Computed values

| compound | case | method | maximum Cl-Mo-O angle [°] |
|---|---|---|---|
| gaseous MoCl5(OSiMe3) | name: pentachloro(trimethylsiloxo)molybdenum | ωB97X-D3(BJ) | 171 |